Computed values

Compound, Symmetry, Theory, Result
Ni12Sn3Te, "P4/mmm, #123", r2SCAN meta-GGA, average QTAIM charge of Ni -0.15 e; average QTAIM charge of Sn 0.57 e; average QTAIM charge of Te 0.04 e
Fe2Pt5Al, Pbam, r2SCAN meta-GGA, average QTAIM charge of Fe 0.96 e; average QTAIM charge of Pt -0.83 e; average QTAIM charge of Al 2.21 e
C15H19N, "P-1, #2", r2SCAN+rVV10, average QTAIM charge of C 0.05 e; average QTAIM charge of H 0.02 e; average QTAIM charge of N -1.06 e
Fe3Co2, "P4/mmm, #123", r2SCAN meta-GGA, average QTAIM charge of Fe 0.17 e; average QTAIM charge of Co -0.26 e
CaMg3Ga2, "Immm, #71", r2SCAN meta-GGA, average QTAIM charge of Ca 1.31 e; average QTAIM charge of Mg 1.34 e; average QTAIM charge of Ga -2.66 e
Y14ScMg, "Amm2, #38", r2SCAN meta-GGA, average QTAIM charge of Y 0.11 e; average QTAIM charge of Sc -0.27 e; average QTAIM charge of Mg -1.10 e
Zn2CoTeO6, "C2/c, #15", r2SCAN+U, average QTAIM charge of Zn 1.36 e; average QTAIM charge of Co 1.42 e; average QTAIM charge of Te 3.42 e; average QTAIM charge of O -1.26 e
K2Th2S5, "Cmce, #64", r2SCAN+rVV10, average QTAIM charge of K 0.82 e; average QTAIM charge of Th 2.34 e; average QTAIM charge of S -1.26 e
RaHfS3, "Pm-3m, #221", r2SCAN+rVV10, average QTAIM charge of Ra 1.59 e; average QTAIM charge of Hf 2.26 e; average QTAIM charge of S -1.28 e
Ba20As11, "P-1, #2", r2SCAN+rVV10, average QTAIM charge of Ba 1.13 e; average QTAIM charge of As -2.02 e
Ba2RhPd3In4, P-4m2, r2SCAN meta-GGA, average QTAIM charge of Ba 1.28 e; average QTAIM charge of Rh -0.84 e; average QTAIM charge of Pd -0.90 e; average QTAIM charge of In 0.25 e
Ta4Nb3, "R-3m, #166", r2SCAN meta-GGA, average QTAIM charge of Ta -0.12 e; average QTAIM charge of Nb 0.17 e
InTa4S8, "P63/mmc, #194", r2SCAN meta-GGA, average QTAIM charge of In 0.80 e; average QTAIM charge of Ta 1.81 e; average QTAIM charge of S -1.00 e
SmBS3, "Pna21, #33", r2SCAN meta-GGA, average QTAIM charge of Sm 2.00 e; average QTAIM charge of B 1.78 e; average QTAIM charge of S -1.26 e
Sc2Fe3Si4, "P21/c, #14", r2SCAN meta-GGA, average QTAIM charge of Sc 1.49 e; average QTAIM charge of Fe -0.29 e; average QTAIM charge of Si -0.53 e
YAg8Al4, "I4/mmm, #139", r2SCAN meta-GGA, average QTAIM charge of Y 1.76 e; average QTAIM charge of Ag -0.70 e; average QTAIM charge of Al 0.96 e
Cs2FeO4, Pnma, r2SCAN+U, average QTAIM charge of Cs 0.90 e; average QTAIM charge of Fe 1.86 e; average QTAIM charge of O -0.91 e
MnIn2AlS6, "C2/c, #15", r2SCAN meta-GGA, average QTAIM charge of Mn 1.36 e; average QTAIM charge of In 1.38 e; average QTAIM charge of Al 2.37 e; average QTAIM charge of S -1.08 e
FeCo4Ni8, "C2/m, #12", r2SCAN meta-GGA, average QTAIM charge of Fe 0.43 e; average QTAIM charge of Co 0.14 e; average QTAIM charge of Ni -0.12 e
Ti3PoCl7, "P3m1, #156", r2SCAN+U+rVV10, average QTAIM charge of Ti 1.78 e; average QTAIM charge of Po -0.58 e; average QTAIM charge of Cl -0.68 e
CsTlGeTe3, P-1, r2SCAN+rVV10, average QTAIM charge of Cs 0.77 e; average QTAIM charge of Tl 0.44 e; average QTAIM charge of Ge 0.44 e; average QTAIM charge of Te -0.55 e
BaBi2O4, "C2/m, #12", r2SCAN+rVV10, average QTAIM charge of Ba 1.60 e; average QTAIM charge of Bi 1.75 e; average QTAIM charge of O -1.27 e
Y6Ir5Ag, Immm, r2SCAN meta-GGA, average QTAIM charge of Y 1.68 e; average QTAIM charge of Ir -1.83 e; average QTAIM charge of Ag -0.91 e
Sr10Mg5W2Mo3O30, "C2/m, #12", r2SCAN meta-GGA, average QTAIM charge of Sr 1.64 e; average QTAIM charge of Mg 1.76 e; average QTAIM charge of W 3.13 e; average QTAIM charge of Mo 2.87 e; average QTAIM charge of O -1.34 e
Zr3CuAl3Ge2, "P-62m, #189", r2SCAN meta-GGA, average QTAIM charge of Zr 1.32 e; average QTAIM charge of Cu -2.51 e; average QTAIM charge of Al 1.03 e; average QTAIM charge of Ge -2.27 e
Ba2Bi2Se5, "Ima2, #46", r2SCAN+rVV10, average QTAIM charge of Ba 1.48 e; average QTAIM charge of Bi 1.09 e; average QTAIM charge of Se -1.02 e
Rb3Be2F8, "R-3m, #166", r2SCAN meta-GGA, average QTAIM charge of Rb 0.92 e; average QTAIM charge of Be 1.78 e; average QTAIM charge of F -0.79 e
delafossite CuTaN2, R-3m, r2SCAN meta-GGA, average QTAIM charge of Cu 0.57 e; average QTAIM charge of Ta 2.66 e; average QTAIM charge of N -1.61 e
Ba3Sb4O, "P21/c, #14", r2SCAN+rVV10, average QTAIM charge of Ba 1.36 e; average QTAIM charge of Sb -0.66 e; average QTAIM charge of O -1.43 e
Ba4MgGa3, "Pmm2, #25", r2SCAN meta-GGA, average QTAIM charge of Ba 1.02 e; average QTAIM charge of Mg 0.36 e; average QTAIM charge of Ga -1.49 e
MnRhPd6, "C2/m, #12", r2SCAN meta-GGA, average QTAIM charge of Mn 0.97 e; average QTAIM charge of Rh 0.12 e; average QTAIM charge of Pd -0.18 e
LaVNiP2, "I-4m2, #119", r2SCAN meta-GGA, average QTAIM charge of La 1.55 e; average QTAIM charge of V 1.11 e; average QTAIM charge of Ni -0.07 e; average QTAIM charge of P -1.29 e